First-principles data

Formula & Space group & System & Theory & Remark & Result \\
\hline
LaRuMnSi2 & C2 & - & HSE06 & - & density of states within about 0.4 eV of the Fermi level 0.376 states/eV per atom; spin polarisation near the Fermi level -1.55 %; largest spin moment on one atom 4.012 μB \\
Sb$_3$AsS$_3$ & R$\bar{3}$m, no. 166 & under biaxial strain of +1.5% in the (0001) plane & r2SCAN+D3(BJ) & - & density of states within about 0.4 eV of the Fermi level 0.087 states/eV per atom; energy relative to the unstrained cell 3.499 meV/atom; mean in-plane stress, positive in tension 1.468 GPa \\
InB$_7$P$_6$As$_2$ & P3m1, no. 156 & under biaxial strain of +0.8% in the (0001) plane & PBEsol+D3(BJ) & - & density of states within about 0.4 eV of the Fermi level 0.116 states/eV per atom \\
Au$_3$PdLiC$_6$N$_6$ & P312, no. 149 & - & r2SCAN & doubtful: the average over energy may be far from the value at the Fermi level itself, and can even change the other way & density of states within about 0.4 eV of the Fermi level 0.331 states/eV per atom \\
Co$_9$TaHf$_2$ & R$\bar{3}$m, no. 166 & under biaxial strain of +0.75% in the (0001) plane & rMS-RPBEl & - & density of states within about 0.4 eV of the Fermi level 1.347 states/eV per atom \\
MoPtO$_4$ & P2/c, no. 13 & - & r2SCAN & - & density of states within about 0.4 eV of the Fermi level 0.391 states/eV per atom \\
Ti$_4$CaBa$_3$O$_{10}$ & I4/mmm, no. 139 & using the Ba$_3$EuTi$_4$O$_{10}$ cell parameters & PBEsol & - & density of states within about 0.4 eV of the Fermi level 0.369 states/eV per atom; shear modulus (Hill average) 65.40 GPa; Young's modulus (Hill average) 168.3 GPa; elastic constant C11 297.8 GPa; elastic constant C12 103.4 GPa; elastic constant C13 71.77 GPa \\
HfCo2Ga & P4/mmm & - & SCAN+rVV10 & - & density of states within about 0.4 eV of the Fermi level 0.685 states/eV per atom \\